## Zr5CSb3 in P6_3/mcm, No. 193, Na_Zr (17-fold site), 1 of 20 replaced
PBEsol results
density of states within about 0.4 eV of the Fermi energy: 0.481 states/eV per atom

## Sr3AuIn3Ge2 in P31m
HSE06 results
density of states within about 0.4 eV of the Fermi energy: 0.195 states/eV per atom

## tantalum tungsten nitride (TaW4N5) in P-6m2, No. 187
HSEsol results
density of states within about 0.4 eV of the Fermi energy: 0.369 states/eV per atom

## Cu2CdSiS4 in I-42m
PBEsol results
remark: without LO-TO splitting
ω_max(Γ): 500 cm-1

## ordered CdSe0.125Te0.875 in R3m, No. 160, neutral V_Te (site 7 of 7), relative to the pure elements, supercell of 48 atoms
LDA results
remark: doubtful: it includes the strain energy of another functional's geometry
formation energy E_f: 3.19 eV

## Sc3SiSe2 in C2/c, No. 15, (010) surface plane, thickness t = 5.7 Å
r2SCAN+SOC results
work function: 3.86 eV

## zinc tin telluride (Zn2SnTe4) in Fmm2, No. 42
PBEsol results
cell volume per atom: 31.0 A^3/atom

## intermetallic ZrRuCoGa in F-43m, No. 216
PBEsol results
density of states within about 0.2 eV of the Fermi energy: 0.147 states/eV per atom
shear modulus (VRH average): 89.41 GPa
E_Hill: 233.5 GPa
stiffness matrix element C11: 315.8 GPa
stiffness matrix element C12: 142.6 GPa
stiffness matrix element C44: 91.34 GPa

## barium gallium silicide (Ba3Ga2Si4) in C2/m, No. 12, Cu_Ga, 1 of 6 replaced
r2SCAN results
a-axis length: 12.55 angstrom
b: 4.204 angstrom
lattice parameter c: 8.864 angstrom
average of the 3 shortest interatomic distances from the doping site: 2.334 angstrom
per-atom volume change ΔV/V_0: -0.326 %

## intermetallic Cu3Al4 in R3m, No. 160, (11-20) surface plane, thickness t = 5.5 Å
PBEsol results
remark: doubtful: the cells may differ in a second way, such as a distortion that only some of them made, so their differences needn't come from the stated change
surface energy per unit area: 1.23 J/m2

## gold bismuth telluride (AuBi2Te) in R-3m, No. 166, neutral V_Te, 28-atom supercell
N12 results
density of states within about 0.4 eV of the Fermi energy: 0.420 states/eV per atom

## RhCu5 in R32, (10-10) surface, 6.4 Å film
PBEsol results
density of states within about 0.2 eV of the Fermi energy: 0.602 states/eV per atom